First-principles data

hexagonal La2O3 (P-3m1, #164), scandium-on-lanthanum substitution, charge +1, spin 1/2, about Cs symmetry, nucleus: La with 7 O at 2.33 to 2.71 Å, 5.25 Å from the atom with the most spin, mean of 2 alike; PBEsol on HSE06 geometries (remark: the isotropic part lacks core polarization); isotropic ¹³⁹La hyperfine coupling a -3.55 MHz; axial ¹³⁹La hyperfine coupling b (A∥ = a + 2b) 3.13 MHz
Y2O3 (Ia-3), bixbyite-type structure, in tension along [100], other stresses relaxed; DFT-r2SCAN (remark: not checked against measurements; approximate; only a few wavevectors were tested); true stress at the first instability (by a soft phonon) 34.4 GPa; engineering tensile strain at the first instability 18.5 %
a-HfSiO4, reaction Si-O + CH3OH → Si-OCH3 + H-O of one molecule with one Si-O bond, one reaction site chosen for a low transition state: 1.62 Å bond, attacked Si 4-fold coordinated by O, leaving O linked to 1 Si and 2 Hf, making angles of 93° and 171° with the bond; PBE0-D3(BJ) on r2SCAN+rVV10 geometries (remark: a learned potential made the glass; the highest of 2 saddles; the attacked bond doesn't fully break; a higher saddle may lie on the way); theoretical gap of the cell at Γ (at the transition state) 6.13 eV
Zn(C2H5)2 coadsorbed with acac on Rh(111) (acac preadsorbed at 1.9 nm⁻²), 1.57 nm² cell, acac: acetylacetonate; r2SCAN+rVV10//rev-vdW-DF2 (remark: the same calculation in rev-vdW-DF2 missed its lab check on clean surfaces; an adsorbed state may be short-lived; only a state on top of the layer, and a chemisorbed one may have been missed; it may split as it lands; the slab's lower magnetic state isn't used); adsorption energy (negative if bound) -0.53 eV
MoSi2 (I4/mmm, #139), boron at an interstitial site, p(B2H6) = p(H2) = 1 bar, assuming no compound formation; r2SCAN+rVV10 on rescaled r2SCAN geometries (remark: not checked against measurements); log10 of the solubility in B atoms per host atom (100 °C) -21.1; log10 of the solubility in B atoms per host atom (400 °C) -9.5; log10 of the solubility in B atoms per host atom (800 °C) -4.0
the third intermediate in the aqueous cleavage of the Si-Sb bond of SiF3-SbH2 (a cluster model of antimony-doped silicon) by HF2⁻, 3 further explicit waters, etchant at 1 mol/L, associative path; at this point: with the bond broken and a new group on the center; B3LYP-D4/C-PCM; Si-Sb distance (bond to the leaving group) 4.466 Å
Sb substituting for Ti in amorphous Ti42Si8N50, average over sites; PBEsol on r2SCAN geometries (remark: not checked against measurements; a learned potential made the glass; some hops end in hardly any well; sites were chosen for an easy hop of the host's atom); barrier to hop into a neighbouring Ti vacancy 0.55 eV
α-cristobalite SiO2(101) with 4.9 single silanols per nm², band of the O-H stretch of OH bonded to Ge (one mode per cell) at the reacting site before the step Ge-O-H* + HfCl4 → Ge-O-HfCl3* + HCl (earlier: GeCl4 binds at O-H and loses Cl as HCl, then H2O replaces the grafted group's Cl with OH, releasing HCl (three times)), 1.6 nm² cell; r2SCAN+rVV10 (remark: not checked against measurements); infrared intensity (per cell, field normal to the surface) 62 km/mol
HfB2 (P6/mmm, #191), vacancy-mediated rhenium diffusion, at a Hf lattice site with a paired Hf vacancy, rich limits bounded by the pure elements or by spontaneously forming vacancies, no competing compounds included; DFT-r2SCAN (remark: this method missed its lab check; may not be converged with the cell's size; diffusion in real samples may be far faster); activation energy of diffusion with equilibrium vacancies (Hf-rich) 9.84 eV; activation energy of diffusion with equilibrium vacancies (B-rich) 6.63 eV
CH2CNH adsorbed on CoSi2(110) exposing both Co and Si atoms; r2SCAN+rVV10//rev-vdW-DF2 (remark: the same calculation in rev-vdW-DF2 missed its lab check on binding energies); harmonic free energy of adsorption at 10 Pa (200 °C) -1.24 eV; harmonic free energy of adsorption at 10 Pa (300 °C) -0.95 eV; harmonic free energy of adsorption at 10 Pa (400 °C) -0.67 eV
monolayer WSe2 capped with amorphous HfO2, O atom (bonded to 2 Hf at 1.92 to 2.00 Å with an angle of 102°; 3.3 Å from the defect's centre; 1.4 Å into the amorphous HfO2 from the interface) at an O vacancy with added H (charge +1; 1.9 Å into the amorphous HfO2 from the interface) in a stack; r2SCAN ΔSCF on HSE06+D3(BJ) geometries (remark: atoms' shifts narrowly missed their lab check; one small model of the interface); core-level O 1s binding-energy shift (relative to the mean line inside the amorphous HfO2 without the defect) -0.59 eV
Pd(111) with adsorbed F2 and no other surface species or termination layer, coverage 0.95 per nm², reacted: split into 2 × F (on Pd), 1 F-F bond opened; r2SCAN+rVV10 (remark: this method missed its lab check); reactive adsorption energy from the gas (negative if exothermic) -4.90 eV
AlTi2C (P63/mmc, #194), cadmium-on-aluminum substitution; DFT-r2SCAN; Bader charge of Cd -1.07 e; magnetic moment of Cd 0 μB; relaxation volume 4.5 Å³; shortest Cd-Ti distance 2.91 Å; shortest Cd-Al distance 3.07 Å
interstitial hydrogen near the HfO2/Ge(001) heterointerface, 1.2 Å into the Ge from interface 2, the lower (001) face of Ge against HfO2, bonded to 1 O at charge +1, bonded to 1 O at charge -1; DFT-HSE06 (remark: one site in one model; the H stays a proton, with its electrons on the stack's own atoms; its depth differs with its charge); net spin moment (charge state -1) 0.00 μB; length of the H atom's shortest bond, to O (charge state -1) 0.986 Å; intrinsic atomic orbital (IAO) charge of the H atom (charge state -1) 0.35 e
TaN (P-62m), Bi migration by the vacancy mechanism, on Ta's site, paired with a vacancy of Ta, rich limits set by the pure elements or spontaneous vacancies, ignoring other compounds; RPBE on r2SCAN geometries (remark: the same calculation in r2SCAN missed its lab check; may not be converged with the cell's size; diffusion in real samples may be far faster); activation energy of diffusion with equilibrium vacancies (Ta-rich) 6.69 eV; activation energy of diffusion with equilibrium vacancies (N-rich) 4.73 eV
a-WO3, one N2 molecule, at the minimum-energy site of one simulation cell, centre 2.98 Å from the closest atom of the guest-free glass, closest contact N···O = 2.84 Å; r2SCAN on r2SCAN+rVV10 geometries (remark: not checked against measurements; a learned potential made the glass; its cells are open ones, with large voids); solution energy (from the free gas, negative if bound) -0.11 eV
amorphous In-Ga-Zn oxide (In:Ga:Zn = 1:4:1), In atom (bonded to 5 O at 2.08 to 2.20 Å), defect-free, quenched sample 6; LAK on r2SCAN geometries (remark: such values missed their lab check, which had only other elements; a learned potential made the glass; the sign means little, as η is near 1); quadrupole coupling C_Q of ¹¹⁵In -143 MHz
AlClI2* dissociation to AlI2* + Cl* on the (110) face of Al-terminated D0₂₃ (ZrAl3-type) ZrAl3; harmonic transition-state theory on rev-vdW-DF2 (remark: this method missed its lab check on barriers); log10 of the forward rate constant in s⁻¹ (200 °C) 11.7; log10 of the forward rate constant in s⁻¹ (300 °C) 11.9; log10 of the forward rate constant in s⁻¹ (400 °C) 12.0; log10 of the backward rate constant in s⁻¹ (300 °C, per site at unit coverages) 10.9; log10 of the reaction probability per collision from the gas (300 °C) 0.0
isolated Nb adatom on the bare InAs(110) surface; r2SCAN+rVV10 (remark: the adatom is metastable, as it's lower once it enters or rearranges the surface; it lies within the top layers, so is no ordinary adatom; functionals disagree on its spin); distance to the nearest As atom (at its lowest site) 2.64 Å; height above the clean surface's outermost atom (at its lowest site) -0.12 Å; Bader charge (at its lowest site) 0.86 e; magnitude of its Hirshfeld spin moment (at its lowest site) 2.10 μB
Ge(100)-(2×1), with one OH and one H on each dimer, and every OH on the same side of the row, surface O atom (bonded to H and Ge, and to Mo of the adsorbate; donating an H bond to O; 0.1 Å below the adsorbate-free surface's top heavy atom) beside intact adsorbed MoO2Cl2, coverage 0.78 per nm²; PBEsol ΔSCF on r2SCAN+rVV10 geometries (remark: its lab check passed, but had no case like this); core-level O 1s binding energy (from the vacuum level of the adsorbate-free surface, calibrated to one measured line) 536.74 eV
Ni(CH2CHCH2)Cp adsorbed on Ni-terminated δ-Ni2Si(100) (axes b < a < c) precovered with 2.9 N(CH3)2 per nm², in-plane cell area 1.05 nm²; rev-vdW-DF2; net Bader charge on the adsorbate -0.61 e; work function change on adsorption 0.05 eV; highest harmonic wavenumber of the adsorbate 3161 cm-1
defect complex of an oxygen vacancy and an added fluorine atom near the a-ZrO2/a-Al2O3 heterointerface, 0.1 Å from interface 1 on the amorphous Al2O3 side; DFT-r2SCAN (remark: one site in one model; the glass itself may hold the carrier; the same calculation in HSE06 missed its lab check); transition level above valence band of amorphous ZrO2 (+1/0) 3.85 eV
gaseous Ga(NH2)(NHtBu)2⁺, doublet, cation of: amidobis(tert-butylamido)gallium; ωB97X-D3(BJ); shortest Ga-N distance (center to ligand) 1.778 Å; longest Ga-N distance (center to ligand) 2.000 Å; smallest N-Ga-N angle 108 degrees; largest N-Ga-N angle 144 degrees
freestanding rutile-type GeO2 (P42/mnm) nanosheet with (110) faces and a thickness of 6 cation layers, p(2×1), clean surfaces, 2 Al on Ge sites plus 1 O vacancy per 36 Å², dopants one cation layer below the surface; r2SCAN+rVV10 (remark: not checked against measurements); mean effective coordination number of Al 5.9; mean bond length of Al 1.893 Å; mean Bader charge of Al 2.53 e; shortest distance from Al to Al 2.86 Å; shortest distance from Al to O vacancy 3.96 Å; mean change in the bond vectors far from the dopants 0.02 Å
decomposition of surface-bound MoOCl4 to surface-bound MoCl4 and O on Mo(321) with 5.4 coadsorbed Si atoms per nm², in-plane cell area 1.11 nm²; harmonic transition-state theory on optB88-vdW//rev-vdW-DF2 (remark: the same calculation in rev-vdW-DF2 missed its lab check on clean surfaces' barriers; it may split as it lands; the barrier may be too high, as the path starts above the reactants' lowest state; may be too fast, as any rise to the separated fragments isn't counted; further bonds break past the saddle); log10 of the forward rate constant in s⁻¹ (200 °C) 7.2; log10 of the forward rate constant in s⁻¹ (300 °C) 8.2; log10 of the forward rate constant in s⁻¹ (400 °C) 8.9
the gas-phase dissociative electron attachment e⁻ + VH(OEt)3 → V(OEt)3 + H⁻; B2GP-PLYP-D3(BJ)//ωB97X-D3(BJ) (remark: not checked against measurements); thermochemical threshold energy at 0 K 1.78 eV
β-Si3N4, phosphorus-on-silicon substitution next to a germanium-on-silicon substitution, net spin moment: 1 μB for charge -2, 0 μB for charge -3; DFT-HSE06 (remark: it has rearranged away from the named sites; one charge is never the lowest (negative U); the pair isn't bound at some charges); mass-weighted displacement ΔQ between the charge states (-2/-3) 2.23 amu^½ Å; largest displacement of an atom between the charge states (-2/-3) 0.28 Å
ordered ZnSe0.25S0.75 (P-43m, #215), nickel-on-zinc substitution, ordered alloy, chemical potentials referenced to the elemental phases; rev-vdW-DF2 with HSE06 band edges (remark: not checked against measurements); formation energy with Fermi level in mid gap 1.79 eV; most stable charge with Fermi level in mid gap 0.00 e
rhombohedral YOF (R-3m), interstitial Cr; DFT-r2SCAN (remark: may be far off, from a poor partition); Bader charge of the Cr atom (defect charge +5) 2.06 e; Bader charge of the Cr atom (defect charge +4) 1.94 e; Bader charge of the Cr atom (defect charge +3) 1.69 e; Bader charge of the Cr atom (defect charge +2) 1.46 e; Bader charge of the Cr atom (defect charge +1) 0.99 e; Bader charge of the Cr atom (defect charge 0) 0.71 e
amorphous In-Ga-Zn oxide (In:Ga:Zn = 2:3:1), Ga atom (bonded to 4 O; 2.87 Å from the defect) at interstitial H (charge -1; as a hydroxyl; nearest metals Zn at 2.4 Å, Zn at 2.5 Å, In at 2.6 Å, Ga at 2.9 Å and Ga at 3.3 Å); DFT-r2SCAN (remark: not checked against measurements; a learned potential made the glass; metals trap two of the electrons, and in HSE06 such forms are almost never as stable as charge +1; includes a lasting rearrangement of the glass; without the cell's charged background, about 0.2 eV higher per unit of positive charge; with the core hole its sign may differ); initial-state Ga 1s binding-energy shift (relative to its element's mean in the defect-free film) 0.11 eV; initial-state Ga 1s binding-energy shift (relative to the same atom without the defect) 0.07 eV
reaction Hf(N(CH3)2)4(NH2)* → Hf(HN(CH3)2)(N(CH3)2)3(NH)* on Hf/N-terminated HfN(100); harmonic transition-state theory on optB88-vdW//rev-vdW-DF2 (remark: the same calculation in rev-vdW-DF2 missed its lab check on barriers); log10 of the forward rate constant in s⁻¹ (200 °C) 0.6; log10 of the forward rate constant in s⁻¹ (300 °C) 2.6; log10 of the forward rate constant in s⁻¹ (400 °C) 4.0; log10 of the backward rate constant in s⁻¹ (300 °C) 3.6
elementary step CF2C(O)CC(CF)O* → CC(O)CC(CF2)O* + F* on the Al/Cu-terminated η2-CuAl(001) surface, with cell axes ordered b < c < a; harmonic transition-state theory on RPBE//rev-vdW-DF2 (remark: no saddle, as the path falls straight to the products); log10 of the forward rate constant in s⁻¹ (200 °C) 8.8; log10 of the forward rate constant in s⁻¹ (300 °C) 9.4; log10 of the forward rate constant in s⁻¹ (400 °C) 9.9; log10 of the backward rate constant in s⁻¹ (300 °C, per site at unit coverages) -11.5